r2SCAN+D3(BJ) gives ordered SnTaS2.5Se1.5 [P3m1] (at a pressure of 3 GPa) a volume per atom of 20.8 Å3/atom.
DFT (LDA) gives Ca1 In1 [Pm-3m] a volume per atom of 26.0 Å3/atom.